DFT results

DFT (PBE) run on FeB-type titanium monosilicide in Pnma, Ta_Ti center, 6.25% Ta doping finished: lattice constant a = 6.530 Å, lattice constant b = 3.649 Å, unit cell dimension c = 5.013 Å, average distance from the dopant site to its 7 nearest neighbors = 2.653 Å, change in average atomic volume = 0.135 %
DFT (PBEsol) run on (100) matlockite-type SrFBr surface in P4/nmm, 4.2 Å slab finished: surface energy per unit area = 0.3 J/m^2
PET-OMat-S (machine-learned potential) run on tetragonal TiCrN₂ in P4/mmm, Nᵢ⁰ center, pure-element reservoirs, 32-atom supercell finished: ΔE_f = 2.3 eV
r2SCAN meta-GGA run on orthorhombic Pt₄GeSi in Cmmm, Va_Ge⁰ center, 24-atom supercell finished: mean radial shift ⟨Δr⟩ of the defect's first neighbours (negative if inward) = -0.081 Å, max. displacement of host atoms = 0.082 Å
DFT (PBE) run on trigonal YSc₂N₃ in P3̄m1, Y_Sc⁰ center (site 2 of 3), 36-atom supercell finished: theoretical ε(lowest unoccupied) − ε(highest occupied) = 0.000 eV
DFT (PBEsol) run on monoclinic GePbN₂O in Cm (remark: doubtful) finished: hole effective mass m_h* harmonically averaged over directions = 1.592 mₑ
DFT (PBEsol) run on monoclinic AuSbV₂O₇ in C2, Ti_V center, 16.7% Ti doping finished: lattice constant a = 7.367 Å, lattice constant b = 8.623 Å, unit cell dimension c = 5.226 Å, average distance from the dopant site to its 4 nearest neighbors = 1.832 Å, change in average atomic volume = -1.824 %
PW91 run on (100) alpha-anhydrous cadmium sulfate surface, 9.9 Å slab (remark: doubtful: it includes the strain energy of another functional's geometry) finished: surface energy per unit area = 0.3 J/m^2
HSE06 hybrid DFT run on Ga₄TeSeS₂, two-dimensional structure finished: theoretical electronic band gap = 2.8 eV
DFT (PBEsol) run on monoclinic In₂Ga₃AlAsP₅ in Cm finished: density ρ = 4.339 g/cm3, avg. NN distance r_NN = 2.398 Å, lattice constant a = 14.76 Å, lattice constant b = 3.953 Å, unit cell dimension c = 9.487 Å, β angle of the conventional unit cell = 105.8 degrees
HSE06 hybrid DFT run on rhombohedral Ge₂SiN₄ in R3m finished: theoretical electronic band gap = 3.1 eV
DFT (PBE) run on monoclinic AlInGa₂O₆ in Cm finished: E_form = -1.9 eV/atom
SevenNet-0 (machine-learned potential) run on VRuO4 in P21/c finished: atomic volume = 10 Å^3/atom
DFT (PBE) run on In₂Al₂Se₃Te₃, Te_Se⁰ center (next to 1 Al and 2 In) in a sheet, 20-atom supercell finished: z_max − z_min of the atomic positions = 7.108 Å, mean radial shift ⟨Δr⟩ of the defect's first neighbours (negative if inward) = 0.072 Å, max. displacement of host atoms = 0.181 Å
WC run on (0001) corundum-type dititanium trioxide surface, 4.6 Å slab finished: E_vac − E_F = 3.2 eV; vs measured: Ti2O3 (R-3c): work function = 3.9 eV (single crystal, (10-12) face, UHV cleaved)
PBE0@PBE run on CdS in R3m, neutral S vacancy, under -0.75% of biaxial strain in the (111) plane, 32-atom cell finished: theoretical largest gap near E_F = 3.525 eV, theoretical ε(lowest unoccupied) − ε(highest occupied) = 3.525 eV; vs measured: undoped CdS (greenockite, P63mc): band gap = 2.4 eV